First-principles data

With LAK, we obtain for the point defect V_Y[0] in Al₂YLaO₆ [Imm2] (40-atom cell) a net μ_spin per cell of 3 μ_B and a largest atomic spin magnetic moment of 0.419 μ_B. With DFT (PBEsol), we obtain for a vanadium atom occupying a Sn lattice site (site 2 of 3) in Sn₃HfO₈ [Pmmm] (1 in 6) a net μ_spin per cell of 1 μ_B and a largest atomic spin magnetic moment of 0.947 μ_B.